Calculated properties

1. monoclinic HgCd2BeMg2S6 (Pm): r2SCAN meta-GGA reciprocal of the direction-averaged inverse hole effective mass 0.538 m_0
2. rhombohedral CsNa2P (cesium sodium phosphide) (R-3m): rMGGAC average electron effective mass 0.25 m_0